compound; space group; case; method; result
zincblende indium phosphide; -; ε_biax = -0.5% in the (001) plane; PBE; lowest zone-center optical phonon frequency (negative if imaginary) 284.7 cm⁻¹
ordered CsTa0.5Nb0.5O3; No. 25; -; PBEsol; "lowest zone-center optical phonon frequency (negative if imaginary) 62.77 cm⁻¹; direction-averaged optical dielectric constant 4.136; directionally averaged long-wavelength refractive index 2.034"
LiZnPS4 (lithium zinc thiophosphate); No. 82; -; PET-OMat-S (machine-learned potential); lowest zone-center optical phonon frequency (negative if imaginary) 82.44 cm⁻¹
InCu3O2; No. 166; -; CHGNet 0.3.0 (machine-learned potential); lowest zone-center optical phonon frequency (negative if imaginary) 62.53 cm⁻¹